DFT results

r2SCAN+rVV10 predicts that a single F adatom on clean TiN(100) (remark: the program warned about an electronic state) has a nearest Ti neighbor distance in the transition-state geometry of the most favorable hop of 2.19 angstrom, an adatom height at the transition state of the easiest hop, relative to the clean surface's outermost atom of 1.67 angstrom, a Bader charge at the saddle point of the lowest-barrier hop of -0.78 e and an adatom spin moment magnitude (Hirshfeld) at the lowest-barrier hopping saddle point of 0.00 Bohr magnetons.